Simulation summary

DFT (r2SCAN) gives monoclinic La<sub>4</sub>CoCl<sub>5</sub>(010) surface (C2/m, monoclinic) (film thickness 8.7 Å) a VBM depth below vacuum of 2.3 eV.